Task: estimate the scalar-relativistic r2SCAN result for a pair of neutral Y and La atoms in vacuum (interaction energy as a fraction of the bare internuclear repulsion, lowest state identified) (remark: not checked against measurements; r2SCAN's free La atom has a configuration that isn't the lowest in CCSD(T)).
Answer: screening function φ(1.1 Å) 0.00615, screening function φ(1.2 Å) 0.00453, screening function φ(1.3 Å) 0.00333, screening function φ(1.4 Å) 0.00241, screening function φ(1.5 Å) 0.00172 and screening function φ(1.6 Å) 0.00121

Task: estimate the r2SCAN ΔSCF result for a substitutional Li impurity at the Zn site in InGaZnO4 (P2/m, monoclinic) (Ga and Zn ordered in rows, charge -1, atom: Zn with 5 O at 1.96 to 2.25 Å, 3.2 Å from the defect) (remark: such values missed their lab check, which had only other elements).
Answer: Zn 2p core-level shift relative to the perfect crystal -0.45 eV, initial-state contribution to the Zn 2p core-level shift relative to the perfect crystal -0.46 eV and core-hole screening component of the zinc 2p XPS chemical shift vs. the defect-free crystal 0.01 eV

Q: What does r2SCAN+rVV10 give for the reaction HfCpCl3 → Hf(C5H5)Cl2* + Cl* (HfCpCl3 = trichloro(cyclopentadienyl)hafnium) at a full inhibitor layer of acetylacetone (enol) (bound by Hacac → C5H7O2* + ½ H2; 2.5 per nm²) on pristine Ru(0001) (simulation cell cross-section 1.57 nm²) (remark: not checked against measurements; the inhibitors move aside, over an unknown barrier; the top may be a constrained point on the way into the layer)?
A: The E_TS − E(separated reactants) is 0.40 eV and the ΔE_TS, inhibited minus uninhibited surface, each at its best site is 3.29 eV.

Q: What does ωB97M-V/SMD//B3LYP-D4 with 12 explicit outer waters and a learned potential's vibrations give for the aqueous conversion of [Ge(C2H2O3)(OH)2(H2O)] (trigonal bipyramidal, singlet, ligand bound by 1 alcohol O and 1 carboxyl O) to [Ge(C2H3O3)(OH)3] (trigonal bipyramidal, singlet, ligand bound by 1 alcohol O and 1 carboxyl O, protonated at carboxyl O) (balanced by liquid water; ligand, in any protonation state: glycolate) (remark: not checked against measurements; unsure by about 10 kJ/mol)?
A: The ΔG°(25 °C) is 23.0 kJ mol⁻¹.

Q: What does B2GP-PLYP-D3(BJ)//ωB97X-D3(BJ) give for the gas-phase dissociative electron attachment e⁻ + AlMe2(CH2SiMe3) → AlMe2⁻ + CH2SiMe3 (remark: not checked against measurements)?
A: The thermodynamic threshold energy at 0 K is 2.75 eV.

Q: What does r2SCAN molecular dynamics give for a struck C lattice atom in C (Fd-3m, cubic) (184-atom simulation box at 0 K, one trajectory at recoil energy 27.1 eV, 4 bonded C neighbours, knock-on along [-0.04 -0.73 1] at 35° to the direction towards one of them, C atom 2.5 Å forward along the recoil axis and 0.4 Å off it)?
A: The E_kin of the PKA at 24.36 fs is 0.56 eV, the E_kin of the PKA at 36.13 fs is 0.51 eV, the E_kin of the PKA at 55.35 fs is 0.95 eV, the E_kin of the PKA at 81.18 fs is 0.79 eV, the E_kin of the PKA at 122.09 fs is 0.08 eV and the E_kin of the PKA at 180.07 fs is 0.25 eV.

Q: What does TASK give for a three-coordinate Si site (bonded to 2 Si and 1 O) close to the interface in the Si(001)/nitrided SiO2 IL/HfO2 stack (distance from interface 1 0.4 Å, within Si, upper (001) face adjoining SiO2) (remark: one site in one model; one charge is only metastable; the same calculation in HSE06 failed its lab check)?
A: The energy of the +1/0 charge transition level above the valence-band maximum of silicon is -0.11 eV.

Task: estimate the r2SCAN-D4//ωB97X-D3(BJ) result for the gas-phase dissociation Se(tBu)Cl → SeCl + tBu (remark: not checked against measurements).
Answer: bond strength (BDE, 0 K) 2.28 eV

Q: What does rev-vdW-DF2 on r2SCAN+rVV10 geometries give for the reaction Ti-O + HF → Ti-F + H-O of one molecule with one Ti-O bond in amorphous phase of TiO2 (min. found across such bonds) (remark: barely checked against measurements; a learned potential made the glass; probably about 0.2 eV too low, to judge by coupled cluster on molecules; the search is unsure in glasses with a metal; the molecule may have easier ways to react; the attacked bond doesn't fully break; the energy may include a settling of the glass)?
A: The energy of the transition state with respect to the separated reactants (free molecule and glass) is 0.00 eV.

Task: estimate the r2SCAN+rVV10 result for initially bare Ir(111), after adsorbing 15.7 F per nm² (0.76 nm² cell).
Answer: number of back bonds broken in the simulation cell 0.0

Q: What does ωB97M-V/SMD//B3LYP-D4 give for the second transition state in the aqueous cleavage of the Si-O bond of Si(OH)2-O in the ring Si(OH)2O(SiH2O)3 (a cluster model of SiO2) by OH⁻ (3 further explicit waters, etchant at 1 mol/L, associative path; at this point: Si-O breaks)?
A: The WBI of the Si–O bond to the leaving group is 0.22, the charge of the central Si in Knizia's intrinsic atomic orbital scheme is 1.89 e and the IAO partial charge of the leaving oxygen atom is -1.03 e.

Task: estimate the ωB97M-V/SMD//B3LYP-D4 with no outer waters result for the aqueous conversion of [Ga(NO2)(H2O)5]²⁺ (octahedral, singlet, ligand bound by 1 O) to [Ga(NO2)(H2O)5]²⁺ (octahedral, singlet, ligand bound by 1 N) (ligand, in any protonation state: nitrite) (remark: not checked against measurements).
Answer: ΔG°(25 °C) 22.0 kJ mol⁻¹

Q: What does B2GP-PLYP-D3(BJ)//ωB97X-D3(BJ) give for the gas-phase dissociative electron attachment e⁻ + SiH3(dmp) → SiH2(dmp)⁻ + H (dmp: 3-dimethylaminopropyl) (remark: not checked against measurements)?
A: The thermodynamic threshold energy at 0 K is 2.72 eV.

Q: What does rev-vdW-DF2 give for CH2CH(CH)O* → CH2CH(C)O* + H* on Mo(321) (remark: this method missed its lab check)?
A: The activation energy from the adsorbed reactant is 0.33 eV.

Task: estimate the r2SCAN-D4//ωB97X-D3(BJ) result for the gas-phase EI fragmentation SiCl2(OSiH3) + e⁻ → [SiH3O]⁺ (rearrangement ion) + SiCl2 + 2e⁻ (remark: not checked against measurements).
Answer: thermodynamic threshold energy at 0 K 10.28 eV

Task: estimate the RPBE//rev-vdW-DF2 result for the elementary step CH2CHCCH* + * → CH2CHCC* + H* on Al3Ta(110) with Al termination.
Answer: activation energy from the adsorbed reactant 1.33 eV and saddle-point energy with respect to the gaseous reactant 0.16 eV

Task: estimate the RPBE//rev-vdW-DF2 result for the reaction SiCH3* → CH3* + Si* on Si-terminated PtSi(011) (axes b < a < c) (remark: not checked against measurements).
Answer: energy change of the surface reaction, each species adsorbed on its own -0.40 eV

Task: estimate the LAK on r2SCAN geometries result for an O atom (bonded to 3 Ga; to 1 In and 2 Ga without the defect; 2.70 Å from the defect) at interstitial H (charge -1; as a hydroxyl; nearest metals Ga at 2.4 Å, Ga at 2.7 Å, In at 2.7 Å, Ga at 2.9 Å and Ga at 3.6 Å) in a-InGaO (In:Ga = 1:5) (remark: such values missed their lab check; a learned potential made the glass; metals trap two of the electrons, and in HSE06 such forms are almost never as stable as charge +1; includes a lasting rearrangement of the glass).
Answer: ¹⁷O quadrupole coupling C_Q (eQV_zz/h) 4.71 MHz

Task: estimate the DFT (r2SCAN) result for the F-for-O substitution in amorphous In-Zn oxide with 1 In to every 2 Zn (O site originally coordinated by three Zn (1.92, 1.99, 2.06 Å) and one In (2.28 Å), E_F at the CBM, referenced to ½F2 and ½O2) (remark: a learned potential made the glass; not checked against measurements; one site in one model; includes a lasting rearrangement of the glass).
Answer: charged-state formation energy (q = +1) -1.57 eV

Task: estimate the r2SCAN+rVV10 result for zinc blende Al0.75Sc0.25N with Be on 6.25% of the cation sites and compensating vacancies on 2.08% of the N sites (stress-free, one quasi-random Al33Sc12Be3N47 cell).
Answer: mean Bader net atomic charge on aluminum 2.48 e, mean Bader net atomic charge on scandium 1.85 e, mean Bader net atomic charge on beryllium 1.71 e and mean Bader net atomic charge on nitrogen -2.33 e

Task: estimate the binary-encounter-Bethe (BEB) theory on Hartree-Fock orbitals with an ωB97M-V threshold result for gaseous HNSi (name: iminosilylene) (remark: not checked against measurements).
Answer: Maxwellian EII rate coefficient at kT_e = 2 eV 2.4e-16 m³/s, Maxwellian EII rate coefficient at kT_e = 3 eV 1.9e-15 m³/s, Maxwellian EII rate coefficient at kT_e = 5 eV 1.1e-14 m³/s and Maxwellian EII rate coefficient at kT_e = 10 eV 5e-14 m³/s

Task: estimate the HSE06 ΔSCF on r2SCAN+rVV10 geometries result for an N atom (in a molecule with no bond to the surface; bonded to 2 C) of intact adsorbed imidazole on SiO2 (amorphous, Si-CH3 coverage 4.1 nm⁻²) (adsorbed at a surface density of 0.69 × 10¹⁴ per cm²) (remark: its lab check passed, but had no case like this; one small patch, and a learned potential made the glass).
Answer: BE(N 1s) relative to E_vac of the surface prior to adsorption (single-line experimental calibration) 403.08 eV

Q: What does ωB97M-V//ωB97X-D3(BJ) give for the gas-phase dissociation ZnCl(acac)⁻ → ZnCl + acac⁻ (acac: acetylacetonato) (remark: not checked against measurements)?
A: The dissociation energy D_0 is 1.99 eV.

Q: What does rev-vdW-DF2 on r2SCAN+rVV10 geometries give for isolated Ir atom on a suspended pristine 1T-PtSe2 monolayer (remark: the same calculation in r2SCAN+rVV10 missed its lab check; may not be converged)?
A: The energy of the transition state for crossing the sheet, with the free atom as zero is -3.34 eV.